crystal, case, method, remark, initial-state O 1s binding-energy shift (relative to its element's mean in the defect-free film) [eV], initial-state O 1s binding-energy shift (relative to the same atom without the defect) [eV]
InGaZnO4 in the amorphous phase, "O atom (bonded to 2 In and 2 Ga; 3.99 Å from the defect) at an O vacancy holding two H (charge +2; as one H on metal and a hydroxyl; the missing O was bonded to 2 In and 1 Zn; nearest metals In at 2.0 Å, In at 2.3 Å, Zn at 2.7 Å, Ga at 3.4 Å and Ga at 3.6 Å)", r2SCAN, "not checked against measurements; a learned potential made the glass; the structure isn't a minimum in HSE06; without the cell's charged background, about 0.2 eV higher per unit of positive charge; with the core hole its sign may differ", 0.57, -0.03